[MACE-MPA-0 (machine-learned potential)] CdCoMnSi (P4mm), (110)-oriented surface, 5.8 Å thick film: E_surf = 1.29 J/m²
[r²SCAN] SnZnAsSb (Cc) (remark: doubtful: the gap is so narrow that the bands may be crossed or inverted): computed band gap = 0.11 eV
[HSE] Sn2MgAs2, slab cut parallel to the (11-20) plane, ~8 Å thick, indexed on the ordered crystal's axes, outermost Sn replaced by Ge: computed band gap = 0.34 eV
[PET-OMat-S (machine-learned potential)] SnAu3Ag2 (C2): cell volume per atom = 18.9 Å3/atom